Calculated properties

WC gives the (010) facet of Ti<sub>2</sub>Ga<sub>2</sub>O<sub>7</sub> in No. 14 (slab thickness = 9.8 Å) (remark: doubtful: it includes the strain energy of another functional's geometry) a surface energy γ of 1.0 J m-2.
DFT-PBEsol predicts that Cu<sub>4</sub>PtCo in No. 164 has a lowest zone-centre optic mode frequency (negative when imaginary) of 49.36 cm-1.
DFT-PBEsol predicts that In<sub>4</sub>AuSb in No. 166 has a near-Fermi-level density of states (DOS, window half-width ≈ 0.2 eV) of 0.415 states/eV per atom.
DFT-PBEsol predicts that a neutral gallium self-interstitial (Ga<sub>i</sub>) in AlGa<sub>2</sub>In<sub>2</sub>N<sub>5</sub> in No. 8 (relative to the pure elements, supercell of 30 atoms) has a formation energy of 6.1 eV.
EV93 predicts that a (101) film of CaBaAsF (thickness: approx. 8 Å, indexing: ordered cell) has an electron affinity χ of 1.9 eV.
DFT-PBEsol predicts that the neutral oxygen vacancy (V<sub>O</sub>) (next to 1 Cd and 5 Mg) in ZnCd<sub>4</sub>Mg<sub>3</sub>O<sub>8</sub> in No. 25 (simulation box of 32 atoms) has a calculated HOMO-LUMO energy gap ΔE<sub>HL</sub> of 0.044 eV.
DFT (LDA) gives Zn4Cd6SeSTe8 in P1, no. 1 a m<sub>h</sub>* (harmonic average over directions) of 0.153 m₀.
hybrid DFT (HSE06) gives a neutral Pt-on-Mg antisite (site 1 of 2) in Mg4Pt5Al in P4/mmm (40-atom cell, from the pure elements) (remark: doubtful: it includes the strain energy of another functional's geometry) a formation energy of 1.5 eV.
DFT (r2SCAN) predicts that a neutral arsenic-on-aluminum antisite (As<sub>Al</sub>) (site 1 of 2) in Al<sub>2</sub>Ga<sub>6</sub>AsSb<sub>7</sub> in No. 156 (simulation box of 48 atoms) (remark: doubtful) has a total spin magnetic moment of the cell of 0.222 μB and a maximum local spin moment of 0.030 μB.
r2SCAN+SOC predicts that CuNiCo in No. 129 has a net magnetization of 0.8 μB/atom.
DFT (r2SCAN) gives substitutional tellurium on the chlorine site (Te<sub>Cl</sub>) in Ba<sub>2</sub>NCl in No. 166 (substitution level 1/7) a lattice parameter a of 4.149 Å, a c lattice constant of 22.85 Å, a mean dopant–neighbour distance over the 6 closest atoms of 3.392 Å and a volumetric strain based on volume per atom of 2.164 %.
HSE06+D3(BJ) gives Nb<sub>2</sub>TeSe<sub>5</sub> in No. 6 (remark: doubtful: it includes the strain energy of another functional's geometry) an excess enthalpy over a mechanical mixture of P21/m NbTe<sub>3</sub> and P21/m NbSe<sub>3</sub> of 12.99 meV atom⁻¹.
DFT (r2SCAN) gives neutral hydrogen at an interstitial site (H<sub>i</sub>) in Bi<sub>2</sub>ZnSc<sub>6</sub> in No. 189 (simulation box of 27 atoms) a maximum host-atom displacement of 0.087 Å.
hybrid DFT (HSE06) predicts that CdSn4Se5 in I4/m (remark: doubtful: it includes the strain energy of another functional's geometry) has an E<sub>f</sub> of -0.4 eV/atom.
PET-OMat-S (machine-learned potential) gives InZnVF6 in P312 a lowest zone-centre optic mode frequency (negative when imaginary) of 56.15 cm-1.
DFT (LDA) gives As substituting for S in Be2SSe in P-4m2 (25% As) (remark: doubtful) a total spin magnetic moment of the cell of 0.138 μB and a maximum local spin moment of 0.041 μB.